- the reaction AlH3(N(CH3)3)* → AlH3* + N(CH3)3* on Al/Ir-terminated IrAl(110) precovered with 2.9 PF3 per nm², 1.02 nm² cell: optB88-vdW//rev-vdW-DF2 (remark: the same calculation in rev-vdW-DF2 missed its lab check on clean surfaces' barriers; a bond is so stretched that an adsorbate may be little more than its pieces; it may split as it lands; only an estimate, as no saddle converged) intrinsic activation energy of the surface step, from the adsorbed reactant 0.90 eV
- the reaction SiH3Cl* → SiH3* + Cl* on Si-terminated tetragonal MoSi2(112) precovered with 6.5 Br per nm², 1.24 nm² cell: r²SCAN+rVV10//rev-vdW-DF2 (remark: the same calculation in rev-vdW-DF2 missed its lab check on clean surfaces' barriers; the surface itself rearranges; the layer has a lower arrangement that the search missed; the barrier may be too high, as the path starts above the reactants' lowest state; the layer rearranges into a higher form than its reference, and a lower one may exist) intrinsic activation energy of the surface step, from the adsorbed reactant 2.22 eV
- reaction Ru(Me-amd)2(CO)2* → Ru(Me-amd)2(CO)* + CO* on Al-terminated RuAl(100) precovered with 14.9 Al per nm², 1.61 nm² cell, Me-amd: N,N'-dimethylacetamidinate: optB88-vdW//rev-vdW-DF2 (remark: the same calculation in rev-vdW-DF2 missed its lab check on clean surfaces' barriers; the surface itself rearranges; the saddle has no imaginary mode on a rigid slab; the layer is metastable; an earlier saddle may be higher) intrinsic activation energy of the surface step, from the adsorbed reactant 0.71 eV
- reaction Mo(CH2CHCH2)Cp(CO)2* → Mo(CH2CCH2)Cp(CO)2* + H* on Mo(321) precovered with 1.8 CH2CHCH2 per nm², simulation cell of 1.67 nm² in the surface plane: optB88-vdW//rev-vdW-DF2 (remark: the same calculation in rev-vdW-DF2 missed its lab check on clean surfaces' barriers; the layer rearranges into a higher form than its reference, and a lower one may exist; an adsorbate's ring lies on the surface, and has nearly left its metal; the search may have missed a lower arrangement of the layer) intrinsic activation energy of the surface step, from the adsorbed reactant 1.03 eV
- elementary step Rh(CH2CHCH2)3* → Rh(CH2CHCH2)2* + CH2CHCH2* over Rh(211) in the presence of 7.9 preadsorbed NH species per nm², simulation cell of 1.78 nm² in the surface plane: RPBE//rev-vdW-DF2 (remark: an adsorbed state may be short-lived; the reactant is unbound in this method, so this means little) intrinsic activation energy of the surface step, from the adsorbed reactant 0.19 eV
- reaction Ir(cod)(Cp)* → Ir(cyclo[CCH2CH2CHCHCH2CH2CH])(Cp)* + H* on Ir(111) precovered with 5.6 NH per nm², 1.61 nm² cell, cod: 1,5-cyclooctadiene: rev-vdW-DF2 (remark: this method missed its lab check on clean surfaces' barriers; the layer has a lower arrangement that the search missed; the layer rearranges into a higher form than its reference, and a lower one may exist; the search may have missed a lower arrangement of the layer) intrinsic activation energy of the surface step, from the adsorbed reactant 1.36 eV, energy of the activated complex relative to the reactant in the gas phase 0.33 eV
- reaction Ru(CH3)Cp(CO)2* → Ru(CH3)Cp(CO)* + CO* on Ru(0001) precovered with 10.1 H per nm², simulation cell of 1.59 nm² in the surface plane: r²SCAN+rVV10//rev-vdW-DF2 (remark: the same calculation in rev-vdW-DF2 missed its lab check on clean surfaces' barriers; the search may have missed a lower arrangement of the layer) intrinsic activation energy of the surface step, from the adsorbed reactant 0.27 eV, energy of the activated complex relative to the reactant in the gas phase -2.70 eV, ΔΔE_TS (covered − clean, each vs. gas phase) 0.43 eV
- the reaction SiH2Cl2* → SiH2Cl* + Cl* on Co/Si-terminated CoSi(100) precovered with 3.2 Me-amd per nm², 1.56 nm² cell, Me-amd: N,N'-dimethylacetamidinate: RPBE//rev-vdW-DF2 (remark: it may split as it lands; the layer has a lower arrangement that the search missed; the reactant is unbound in this method, so this means little) intrinsic activation energy of the surface step, from the adsorbed reactant 1.92 eV